First-principles data

At the HSE06+D3 level, tetragonal ordered LaYO₂I₁.₅Br₀.₅ in I4mm (fixed La₂Bi₂O₄I₃Br cell) shows a calculated band gap E_g of 4.74 eV.
At the EAM (force field) level, monoclinic Cu₄Ag₂Al₉ in C2/m shows a mean atomic volume of 15.6 Å³ per atom.